First-principles data

r²SCAN on r²SCAN+rVV10 geometries gives the 10-cation-layer free-standing (110) slab of NaCl-type MgO (Fm-3m) (1 adsorbed NH₃ per face in a 2×2 cell (50 Å²)) (remark: not checked against measurements; sensitive to the arrangement of H) a magnitude of the vacuum potential step across the slab of 0.00 eV.
LDA on r²SCAN+rVV10 geometries predicts that a free-standing (110) film of 8 cation layers cut from monoclinic (P21/c) ZrO2 (with 3 HF taken up on each face per 39 Å² cell) (remark: not checked against measurements; sensitive to the arrangement of H) has a magnitude of the vacuum potential step across the slab of 0.00 eV.
r²SCAN+rVV10 predicts that a free-standing (-101) film of 8 cation layers cut from monoclinic (P21/c) HfO2 (with 1 × (O replaced by NH) on each face per 35 Å² cell) (remark: not checked against measurements; sensitive to the arrangement of H) has a magnitude of the vacuum potential step across the slab of 0.00 eV and an ionisation energy minus that of the adsorbate-free film (taken from the bulk valence band edge, mean of both sides) of -0.64 eV.
r²SCAN on r²SCAN+rVV10 geometries predicts that a substrate-free film of 6 cation layers cut parallel to (101̄0) from a wurtzite-type ZnO crystal (P63mc) (3 adsorbed HF per face in a 2×1 cell (34 Å²)) (remark: not checked against measurements; sensitive to the arrangement of H) has a magnitude of the vacuum potential step across the slab of 0.02 eV.
PBEsol on r²SCAN+rVV10 geometries predicts that a free-standing rutile (P42/mnm) TiO₂(101) slab with 6 cation layers (2 adsorbed HCl per face in a 2×1 cell (50 Å²)) (remark: not checked against measurements; sensitive to the arrangement of H) has a magnitude of the vacuum potential step across the slab of 0.00 eV.
PBEsol on r²SCAN+rVV10 geometries predicts that a vacuum-separated Hf₀.₅Zr₀.₅O₂ (010) slab containing 6 cation layers and constructed from the monoclinic structure (space group P21/c) (Hf and Zr on alternating planes, each surface covered with 1 HCl per 27 Å² cell) (remark: not checked against measurements; sensitive to the arrangement of H) has a magnitude of the vacuum potential step across the slab of 0.02 eV.
r²SCAN on r²SCAN+rVV10 geometries gives a free-standing (10-10) film of 12 cation layers cut from α (corundum, R-3c) Al2O3 (indexed on a 4.8 × 4.8 × 13.0 Å cell, with 6 H2O taken up on each face per 62 Å² cell) (remark: not checked against measurements; sensitive to the arrangement of H) a magnitude of the vacuum potential step across the slab of 0.00 eV.
PBEsol on r²SCAN+rVV10 geometries gives a free-standing (01-11) film of 6 cation layers cut from hexagonal (P-3m1) La2O3 (planes indexed in a 3.9 × 3.9 × 6.1 Å lattice, (2×1) surface mesh, loading of 3 HCl/55 Å² on each face) (remark: not checked against measurements; sensitive to the arrangement of H) a magnitude of the vacuum potential step across the slab of 0.05 eV.